Simulation summary

a-SiO2 functionalized with OH at 4.1 groups/nm², adsorbed atomic O, θ = 0.69 nm⁻² by r2SCAN on r2SCAN+rVV10 geometries (remark: one small patch, and a learned potential made the glass; the surface is metastable, as it has a lower form; a bond of the surface opens) → ΔVL on adsorption with respect to the adsorbate-free substrate -0.06 eV
Al2O3 (amorphous, 7.2 surface F per nm²), intact adsorbed AlMe3, θ = 0.90 nm⁻² by r2SCAN on r2SCAN+rVV10 geometries (remark: one small patch, and a learned potential made the glass; the surface is metastable, as it has a lower form; partly dissociated, with a bond stretched by over 18%; at best metastable, as a reacted form is lower; a bond of the surface opens) → ΔVL on adsorption with respect to the adsorbate-free substrate -0.80 eV
silicon (100) surface (2×1) whose dimers each carry one hydrogen atom and one OH group, with all the groups on the same side of the row, reacted ZrCp(NMe2)3 (turned into C11H24N3Zr (with H from the slab, on O)), θ = 0.85 nm⁻² by r2SCAN on r2SCAN+rVV10 geometries (remark: other products may be lower) → ΔVL on adsorption with respect to the adsorbate-free substrate -0.76 eV
β-Si3N4(0001) with 6.0 NH2 and 6.0 NH per nm², adsorbed product of the step N-Si(SiCl3)Cl2* + NH3 → N-Si(SiCl3)Cl(NH2)* + HCl (earlier: Si2Cl6 binds at N-H and loses Cl as HCl; SiCl3 = trichlorosilyl), coverage 0.67 per nm² by r2SCAN on r2SCAN+rVV10 geometries (remark: the product may have lower forms) → ΔVL on adsorption with respect to the adsorbate-free substrate 0.84 eV